Computed values

Calculations on V6PtAl (No. 200) with r2SCAN yield a ΔE_f of -0.36 eV atom⁻¹.
With r2SCAN, we obtain for Zn4As2P (Fd-3m) an unscreened Drude plasma frequency ħω_p of 3.12 eV, a position of the lowest plasmon resonance of 15.66 eV, a fraction of incident sunlight absorbed by an opaque specimen of 60 %, a luminous transmittance T_lum for a 10 nm thin film of 52 % and a mean imaginary part of the interband dielectric function from 800 to 2500 nm of 13.